r²SCAN gives the rhombohedral Pt<sub>2</sub>Rh<sub>5</sub> (0001) surface [R-3m] a WF of 5.6 eV.

r2SCAN+rVV10 gives the (11-4) surface of LiNb2S4 [C2/m] a WF of 4.8 eV.

r²SCAN gives the monoclinic Mo<sub>2</sub>HfO<sub>6</sub> (11-1) surface [P2<sub>1</sub>/c] a WF of 5.3 eV.

r²SCAN gives the monoclinic HfY<sub>4</sub>N<sub>5</sub> (31-2) surface [C2/m] a WF of 1.8 eV.

r2SCAN+rVV10 gives the (102) surface of Rh2InGa [P4/mmm] a WF of 4.9 eV.

r²SCAN predicts that the tetragonal GaLi<sub>8</sub> (110) surface [I4/mmm] has a WF of 3.1 eV.

r²SCAN predicts that the tetragonal GaZn<sub>2</sub>Ta (112) surface [I4/mmm] has a WF of 4.2 eV.

r²SCAN gives the trigonal Ti<sub>6</sub>ON (11-22) surface [P-31c] a WF of 3.9 eV.

r²SCAN predicts that the (210) surface of NbOsSi [Pnma] has a WF of 4.7 eV.

r²SCAN gives the tetragonal Ir<sub>2</sub>CaSi<sub>2</sub> (103) surface [P4/nmm] a WF of 4.2 eV.

r²SCAN gives the orthorhombic NiWB (210) surface [Pnma] (NSP calculation) a WF of 5.0 eV.

r²SCAN gives the cubic ordered IrGa<sub>0.5</sub>Al<sub>0.5</sub> (210) surface [Fm-3m] a WF of 4.7 eV.